Calculated properties

With r²SCAN+rVV10, we obtain for the sodium chromium oxide NaCr3O8 in C2/m a maximum site-projected spin moment of 2.383 μB.

With DFT-HSE06, we obtain for the rubidium lithium chloride RbLiCl2 in Cmcm a theoretical minimum vertical band gap of 6.516 eV.

With HSEsol, we obtain for the (11-20) surface plane of Br6 Mg1 Rb1 Sb1 in P312 (7.1 Å thick) (remark: doubtful: it includes the strain energy of another functional's geometry) a surface formation energy of 0.10 J/m^2.

With DFT-r2SCAN, we obtain for the (010) surface of Cu7Zn2Ga2 in Imm2 (16.2 Å film) an electron work function of 4.41 eV.